Calculated properties

According to HSE06, the point defect Ar(i) in Aurivillius-phase strontium bismuth tantalate (No. 36) (remark: the guest may have taken a host atom's site) has a nearest-neighbor Ar-O distance (charge state +2) of 2.72 Å. At the r2SCAN level, the point defect Ar(i) in tetragonal BTO (remark: the perfect host is probably unstable at 0 K; the guest may have taken a host atom's site) shows a nearest-neighbor Ar-O distance (charge state +2) of 2.33 Å and a nearest-neighbor Ar-O distance (charge state 0) of 2.44 Å.